{"formula": "amorphous InGaZnO4 of low density (5.24 g/cm³)", "case": "O atom (bonded to 2 Ga and 1 Zn at 1.83 to 2.01 Å), defect-free, quenched sample 7", "xc": "r²SCAN", "remark": "such values missed their lab check; a learned potential made the glass", "quadrupole coupling C_Q of ¹⁷O [MHz]": 5.05, "field-gradient asymmetry η": 0.28}